| compound | space group | case | functional | calculated min. direct gap [eV] |
|---|---|---|---|---|
| CuAu-ordered AlGaAs2 | - | uniaxial strain ε = -3% along [100] | r2SCAN+D4 | 1.436 |
| ZnCdO2 | Pmc2_1 | +3% [001] uniaxial strain, lateral dimensions fixed | B3LYP | 1.842 |